{"formula": "YHS", "sg": "#198", "xc": "r²SCAN+D4", "net moment [μB/atom]": 0.0}
{"formula": "Cu₂ZrSi", "sg": "#225", "xc": "DFT (PBE)", "net moment [μB/atom]": 0.0}
{"formula": "vacancy-ordered double perovskite Rb₂PtBr₆", "xc": "r²SCAN+rVV10", "net moment [μB/atom]": 0.0}
{"formula": "KPd2AlBi", "sg": "I4/mmm", "xc": "r²SCAN+rVV10", "net moment [μB/atom]": 0.0}
{"formula": "Cs₂CF₆", "sg": "#81", "xc": "DFT (r2SCAN)", "net moment [μB/atom]": 0.0}
{"formula": "Ca₂MnIrSi₂", "sg": "#129", "xc": "DFT (r2SCAN)", "net moment [μB/atom]": 0.0}
{"formula": "MoCoNi₂", "sg": "#139", "xc": "DFT (r2SCAN)", "net moment [μB/atom]": 0.0}
{"formula": "Na3Ag3Bi2", "sg": "R-3m", "xc": "r²SCAN+rVV10", "net moment [μB/atom]": 0.0}
{"formula": "Mn4Cu3As4", "sg": "I-42m", "xc": "DFT (r2SCAN)", "net moment [μB/atom]": 0.0}
{"formula": "Ba2Pt2Ag", "sg": "Cmce", "xc": "DFT (r2SCAN)", "net moment [μB/atom]": 0.0}
{"formula": "Na2ZrS3", "sg": "C2/m", "xc": "r²SCAN+rVV10", "net moment [μB/atom]": 0.0}
{"formula": "InSnAsO6", "sg": "P312", "xc": "r²SCAN+rVV10", "net moment [μB/atom]": 0.0}
{"formula": "PbMg(CO3)2", "sg": "R-3", "xc": "DFT (r2SCAN)", "net moment [μB/atom]": 0.0}
{"formula": "CaSn₃", "sg": "#221", "xc": "DFT (PBE)", "net moment [μB/atom]": 0.0}
{"formula": "MnNi5", "sg": "P2/m", "xc": "DFT (r2SCAN)", "net moment [μB/atom]": 1.2}
{"formula": "Ba2Sc3Rh9", "sg": "Immm", "xc": "DFT (r2SCAN)", "net moment [μB/atom]": 0.0}
{"formula": "LaZnGa", "sg": "#194", "xc": "DFT (PBEsol)", "net moment [μB/atom]": 0.0}
{"formula": "NaCl-type ThC", "xc": "DFT (PBEsol)", "net moment [μB/atom]": 0.0}
{"formula": "K₂Sn₂S₅", "sg": "#15", "xc": "HSE06+D3", "net moment [μB/atom]": 0.0}
{"formula": "CaYCuCl₆", "sg": "#5", "xc": "r²SCAN+rVV10", "net moment [μB/atom]": 0.0}
{"formula": "Heusler YbPd₂Pb", "xc": "DFT-LDA", "net moment [μB/atom]": 0.0}
{"formula": "anti-CdCl2-type Cs₂O", "sg": "#166", "xc": "r²SCAN+rVV10", "net moment [μB/atom]": 0.0}
{"formula": "LaCuAs₂", "sg": "#12", "xc": "DFT (r2SCAN)", "net moment [μB/atom]": 0.0}
{"formula": "Pt₃In₂", "sg": "#194", "xc": "DFT (PBE)", "net moment [μB/atom]": 0.0}